Calculated properties

## pristine Ir(111) slab, band of the antisymmetric C-H stretch of CH3 bonded to Si (6 modes per cell) at the reacting site before the step Cl* + SiMe3* → SiMe3Cl (earlier: SiMe3Cl dissociates at its bond to Cl), slab model with a cell area of 1.0 nm²
rev-vdW-DF2 results
remark: not checked against measurements
integrated IR absorption intensity per cell, polarised along the surface normal: 26 km/mol

## HfZrO4 (HZO) (Pc), Mg(Hf)–H(i) center, polar orthorhombic phase, Hf and Zr in alternate (001) planes, charge 0, spin 1/2, about C1 symmetry, nucleus: O with 1 Hf at 2.00 Å, 1 Zr at 2.10 Å and 1 Mg at 2.13 Å, 2.65 Å from the atom with the most spin
DD-PBE0 on HSE06 geometries results
remark: this charge is never the stable one
isotropic part of the ¹⁷O hyperfine tensor: -8.67 MHz
uniaxial hyperfine constant b of the oxygen-17 nucleus (A∥ = a + 2b): -8.82 MHz
e²qQ/h for ¹⁷O: -0.94 MHz
N↑ − N↓ in the atom's Voronoi cell: 0.050 electrons

## Al substituting for Si at the coincidence interface of C54 TiSi2(001) with two sheets of graphene, one solute atom per 0.59 nm², matched at 1:4 surface cells, rotated by 0.1°, graphene strained by -2.8% and -3.4%, with a the shortest axis and c the longest
r²SCAN+rVV10 results
remark: the same calculation in r2SCAN missed its lab check; an idealized interface, with no sites tried inside the graphene; the fracture surfaces are metastable
solute-induced change in the work of separation per solute atom in the Rice-Wang model, solute on the TiSi2 side after fracture (negative = embrittling): 0.07 eV
solute effect on work of separation, ΔW_sep per unit area, solute on the TiSi2 cleavage surface: 0.02 J m-2

## hafnon (hafnium orthosilicate), F(O)–V(O) center, charge -2, spin 1/2, about Cs symmetry, nucleus: O with 1 Si at 1.64 Å and 2 Hf at 2.05 to 2.32 Å, 2.32 Å from the atom with the most spin, mean of 2 alike
r²SCAN on HSE06 geometries results
remark: in a test radical the isotropic part was over 25% off the all-electron value
isotropic part of the ¹⁷O hyperfine tensor: -4.34 MHz
uniaxial hyperfine constant b of the oxygen-17 nucleus (A∥ = a + 2b): -2.98 MHz

## GaN (gallium(III) nitride), Au(Ga) defect, charge state -2
DFT (r2SCAN) results
interatomic separation r(Au-N) for the 2 N atoms closest to Au: 2.15 Å
Au–N bond-stretching force constant (2 nearest N neighbours): 6.6 eV/Å²
d(Au–N) for the 3rd–4th nearest N atoms: 2.41 Å
radial force constant per pair for the 3rd to 4th shortest Au–N distances: 2.1 eV/Å²

## hydroxylated rutile SnO2(110), with 4.7 terminal OH and 4.7 bridging OH per nm², after replacing 4.7 OH per nm² by Br, reaction OH(surface) + HBr(g) → Br(surface) + H2O(g), 1.29 nm² cell
r²SCAN+rVV10 results
remark: not checked against measurements; sensitive to the slab's thickness
average reaction energy from zero to this coverage: -0.28 eV
mean ΔE_rxn from 2.3 nm⁻² up to this coverage: -0.12 eV

## Si (silicon), Te(Si)–O(i) center, charge +1, spin 1/2, about Cs symmetry, nucleus: Si with 4 Si at 2.35 to 2.36 Å, 3.63 Å from the atom with the most spin, mean of 2 alike
DD-PBE0 on HSE06 geometries results
remark: probably depends on the cell's size
N↑ − N↓ in the atom's Voronoi cell: 0.012 electrons

## indium gallium oxide (amorphous, 1 In per 1 Ga), Ga atom (bonded to 5 O at 1.83 to 1.98 Å), quenched sample no. 6, free of defects
r²SCAN with semicore states results
remark: such values missed their lab check; a learned potential made the glass
NQCC C_Q for Ga-71: 30.7 MHz

## CuAu-type GaInAs2, C(As)–H(i) center, In and Ga in alternate (001) planes (the real alloy is mostly random), charge 0, Cs symmetry, local vibrational mode: the 4th highest of 6
DFT (r2SCAN) results
remark: the structure may be metastable in r2SCAN
harmonic vibrational frequency: 573 cm^-1
harmonic LVM frequency ω after D-for-H substitution at the defect: 511 cm^-1
harmonic frequency with ¹³C substituted for ¹²C at the defect C atom: 555 cm^-1

## pristine tantalum (110) substrate, surface Ta atom (bonded to 10 Ta, and to Cl and Si of the adsorbate; 0.1 Å above the adsorbate-free surface's top heavy atom; Ta-Ta 2.82 to 3.39 Å, Ta-adsorbate Cl 2.64 Å, Ta-adsorbate Si 2.79 Å) beside reacted SiCl4 (split into ClSi (on Ta) and 3 × Cl (on Ta)), surface coverage 0.81 nm⁻²
r²SCAN ΔSCF on r²SCAN+rVV10 geometries results
remark: its lab check passed, but had no case like this; other products may be lower
binding energy of the Ta 4f7/2 photoemission line (zero at the Fermi level, calibrated using one measured line): 22.20 eV
XPS chemical shift of Ta 4f7/2 from the substrate component: 0.63 eV
Ta 4f7/2 BE shift from the substrate line (initial-state part only): 0.71 eV
final-state contribution to the Ta 4f7/2 core-level shift relative to the substrate peak: -0.08 eV

## GaP (F-43m) with Be on 6.25% of the Ga sites (1.5×10²¹ cm⁻³), periodic array of neutral dopants, at the undoped r2SCAN lattice, no spin-orbit coupling
HSE06 on r²SCAN geometries results
remark: not checked against measurements
rms hole–impurity matrix element times supercell volume at momentum transfer 0.81 Å⁻¹, 0.29 eV from the band edge: 17 eV Å³

## subsurface F_i at the N-terminated ε-TaN(10-11) surface, most stable subsurface site at depths of 2.15 to 4.3 Å, 1.2 F per nm²
rev-vdW-DF2 results
largest atomic displacement in the host lattice: 0.16 Å
host-lattice strain energy: 0.83 eV

## a-InGaZnO (In:Ga:Zn = 2:1:3), Ga atom (bonded to 5 O; 2.70 Å from the defect) at an O vacancy (charge 0; the missing O was bonded to 3 In; nearest metals In at 1.9 Å, In at 2.0 Å, In at 2.6 Å, Ga at 2.7 Å and Ga at 3.2 Å)
DFT (r2SCAN) results
remark: such values missed their lab check; a learned potential made the glass
NQCC C_Q for Ga-71: 18.7 MHz
electric-field-gradient (EFG) asymmetry η: 0.29

## Zn solute at the Rh Σ5(310)[001] STGB (fcc), solute in place of Rh, solute density per area 4.38 nm⁻²
LAK + Landauer transport results
remark: the same calculation in r2SCAN missed its lab check on pure metals' clean boundaries; may not be converged
additional specific resistance due to the solute: 0.161 fΩ m²
ASR (area-specific resistance): 0.663 fΩ m²
average reflection probability R: 61.2 %
Landauer–Büttiker conductance per unit area: 0.9232 ×10¹⁵ S/m²

## extra Si atom at an interstitial site near the SiO2/Si3N4 interface, located 2.4 Å from interface 1 within a-Si3N4, at q = +2 bonded to 2 N + 1 O + 1 Si, at q = -2 bonded to 2 N + 1 Si
hybrid DFT (HSE06) results
remark: one site in one model; the glass itself may hold the carrier; includes a wider rearrangement of the stack; this method missed its lab check; includes rebonding
vertical charge transition level above the VBM of amorphous Si3N4 (charge +2 → +1): 2.52 eV
structural relaxation energy after vertical charging, q = +2 to q = +1: 1.70 eV
vertical charge transition level above the VBM of amorphous Si3N4 (charge +1 → +2): -0.38 eV
structural relaxation energy after vertical charging, q = +1 to q = +2: 1.21 eV
offset ΔQ of the potential energy minima in the configuration coordinate diagram, +2/+1: 6.4 amu^½ Å

## transition state for diffusion of N into the Si/Ti-terminated C54-TiSi2(131) surface, axes a < b < c, the most weakly bound atom of an adsorbed layer of 5.4 N atoms/nm² (4 per cell), with the others left on the surface, between its most stable site on the surface and that up to 2.15 Å deep
rev-vdW-DF2 results
frequency ν of the softer of the two N vibrations perpendicular to the diffusion path, host held fixed: 451 cm^-1
vibrational wavenumber of N in the frozen host (upper of two modes normal to the path): 664 cm^-1

## amorphous In-Ga-Zn oxide (In:Ga:Zn = 2:3:1), Ga atom (neighbours O at 1.86, 1.89, 2.01 and 2.17 Å; H at 1.62 Å; nearest metal In at 3.28 Å; 1.62 Å from the defect) at an O vacancy holding one H (charge -1; as H on metal; the missing O was bonded to 2 In and 2 Ga; nearest metals Ga at 1.8 Å, In at 2.4 Å, Ga at 2.5 Å, In at 3.1 Å and In at 3.3 Å)
HSE06 ΔSCF on r²SCAN geometries results
remark: not checked against measurements; a learned potential made the glass; it may ionize in a larger cell; metals trap two of the electrons, and in HSE06 such forms are almost never as stable as charge +1; without the cell's charged background, about 0.2 eV higher per unit of positive charge
Ga 2p XPS binding energy shift vs. the mean over Ga atoms in the defect-free film: 0.15 eV

## hexagonal lanthana, Hf(La)–Hf(La) center, charge +1, spin 1/2, about C1 symmetry, nucleus: La with 7 O at 2.38 to 3.04 Å, 3.48 Å from the atom with the most spin, mean of 2 alike
hybrid DFT (HSE06) results
remark: this charge is never the stable one; the isotropic part lacks core polarization
principal ¹³⁹La hyperfine coupling of smallest magnitude: 21.6 MHz
intermediate-magnitude principal value of the HFC tensor A(¹³⁹La): 22.5 MHz
lanthanum-139 principal hyperfine constant A_zz (largest in magnitude): 39.4 MHz

## Au (gold) (Fm-3m), Ag diffusion via vacancies, on the Au sublattice, in a pair with one Au vacancy
optB86b-vdW on r²SCAN geometries results
remark: the same calculation in r2SCAN missed its lab check on differences between solutes
activation energy of diffusion with equilibrium vacancies: 1.21 eV
activation energy of diffusion at a fixed vacancy concentration: 0.60 eV

## wurtzite AlN:Si with 6.25% cation-site substitution and 2.08% of cation sites vacant for charge compensation, (0001) film, 0% biaxial strain, Al44Si3N48 SQS cell, homogeneous polarization switching via the h-BN-like structure
r²SCAN+rVV10 results
remark: not checked against measurements
polarization switching barrier: 407.2 meV per formula unit
end-point energy difference of the switching path (final minus initial) at fixed dopant arrangement: -0.3 meV per formula unit
ferroelectric polarization P_s along c, half of the total reversal 2P_s: 136.7 μC/cm²

## monoclinic ZrO2 (P21/c), Si on Zr's site next to interstitial O, charge +1, spin 1/2, about C1 symmetry, nucleus: Zr with 8 O at 2.04 to 2.71 Å, 2.71 Å from the atom with the most spin
hybrid DFT (HSE06) results
⁹¹Zr quadrupole coupling constant C_Q: -59.5 MHz
EFG asymmetry (V_xx − V_yy)/V_zz: 0.36
N↑ − N↓ in the atom's Voronoi cell: -0.003 electrons
N_s↑ − N_s↓ in the atom's PAW sphere: -0.001 electrons
N_d↑ − N_d↓ in the atom's PAW sphere: -0.003 electrons

## a-InGaZnO (In:Ga:Zn = 1:4:1), O atom (neighbours Ga at 1.81 Å (which has 4 O), Ga at 1.90 Å (3 O), Ga at 2.04 Å (5 O); 2.89 Å from the defect) at an O vacancy (charge 0; the missing O was bonded to 1 In and 2 Ga; nearest metals Ga at 1.3 Å, Ga at 1.6 Å, In at 2.2 Å, In at 3.4 Å and Ga at 3.4 Å), broadened by 1 eV, energy scale aligned to the experimental peak of ZnO
r²SCAN with half a core hole results
remark: not checked against measurements; a learned potential made the glass
peak absorption cross section at the oxygen K edge (1st peak out of 3): 1.07 Mb
O K-edge absorption cross section at the 2nd of 3 peaks: 1.02 Mb
peak absorption cross section σ_peak at the oxygen K edge (3rd peak out of 3): 0.45 Mb

## gaseous SnH3Et, name: ethyltrihydridotin
G0W0@ωB97X-D3(BJ)//ωB97X-D3(BJ) results
remark: not checked against measurements
binding energy of occupied level 2, counted from the highest, with levels of like energy grouped: 11.5 eV
binding energy of occupied level 3, counted from the highest, with levels of like energy grouped: 12.9 eV
binding energy of occupied level 4, counted from the highest, with levels of like energy grouped: 13.3 eV
binding energy of occupied level 5, counted from the highest, with levels of like energy grouped: 14.6 eV
binding energy of occupied level 6, counted from the highest, with levels of like energy grouped: 15.5 eV
binding energy of occupied level 7, counted from the highest, with levels of like energy grouped: 16.8 eV

## aqueous cleavage of the Si-O bond of Si(OSiH3)2(CH3)-OSiH3 (a cluster model of a low-k organosilicate) by water (helped by acetic acid), plus 3 explicit H2O, etchant conc. 1 M, proceeding associatively
ωB97M-V/SMD//B3LYP-D4 results
remark: this method missed its lab check
electronic energy of the reactant complex relative to the isolated reactants: -45.6 kJ mol⁻¹
electronic energy of the first saddle point (Si–O bond formation) measured from the separated reactants: 8.0 kJ mol⁻¹
adduct-intermediate electronic energy measured from the reactants at infinite separation: 7.6 kJ mol⁻¹
electronic energy of the second transition state (Si–O bond breaking with 2 hydrogen transfers) with respect to the isolated reactants: 41.0 kJ mol⁻¹
electronic energy of the product complex relative to the isolated reactants: -31.1 kJ mol⁻¹